Simulation summary

PET-MAD-S 1.6 (machine-learned potential) predicts that YAu2Ga2 (I4/mmm) has a formation energy of -0.64 eV/atom.
HSE06 hybrid DFT gives a Na-on-Ga substitution (NaGa) (site 1 of 2) in alpha′-Ga2S3 (Cc) (4.17% Na-doped) a computed widest gap near the Fermi level of 2.273 eV and a computed gap between filled and empty levels of 2.273 eV. In the lab, undoped Ga2S3 (Cc) shows a band gap of 3.2 eV.
r2SCAN meta-GGA predicts that Rb2SrSn2Se4 (C2/m) has a volume of 33.4 Å³/atom.
HSE06 hybrid DFT gives Ba2Sr2Zn (I4/mmm) a computed band gap of 0.00 eV.